Calculated properties

Crystal & Space group & Theory & Result \\
\hline
Na₂CeNpTe₄ & No. 10 & r²SCAN+rVV10 & conduction-band effective mass 13° off the bc-plane normal 0.97 mₑ; m_e* at 13° from c 1.3 mₑ; electron m* (∥ b) 1.4 mₑ \\
Zr₆ON & No. 155 & r2SCAN & mean imaginary part of the interband dielectric function from 800 to 2500 nm 35 \\
Sr9Sn3N2 & P-3m1 & r2SCAN & ρλ along the worst axis 54.7 ×10⁻¹⁶ Ω m²; transport spin polarisation -19 % \\
MgTiPt & No. 164 & r2SCAN & bare plasma frequency ω_pl 2.99 eV; RMS Fermi velocity 3.25 ×10⁵ m/s; bulk resistivity × electron mean free path 18.8 ×10⁻¹⁶ Ω m²; minimum plasma frequency 2.38 eV; plasma frequency along the direction where it is highest 3.26 eV; product of resistivity and electron mean free path along the most favourable axis 16.0 ×10⁻¹⁶ Ω m² \\
Ta₅Tc₃ & No. 123 & r2SCAN & real part of the relative permittivity at 633 nm 16; optical dielectric constant (imaginary part, 633 nm) 35 \\
SrPdGe & No. 109 & r2SCAN & imaginary part of the interband dielectric function at 0.5 eV 45; imaginary part of the interband dielectric function at 0.75 eV 55; imaginary part of the interband dielectric function at 1 eV 40; imaginary part of the interband dielectric function at 1.25 eV 32; imaginary part of the interband dielectric function at 1.5 eV 16; imaginary part of the interband dielectric function at 2 eV 11 \\
Na₂Mg₃(SO₄)₃(OH)₂·4H₂O & No. 36 & r2SCAN & V_zz(Na) 1.03 ×10²¹ V/m²; EFG asymmetry parameter η at the Na site 0.72; Na quadrupolar coupling magnitude 2.60 MHz; highest ν_NQR(Na) 1.41 MHz \\
Sc2ZnAl3 & R-3m & r2SCAN & computed electronic band gap 0.0 eV \\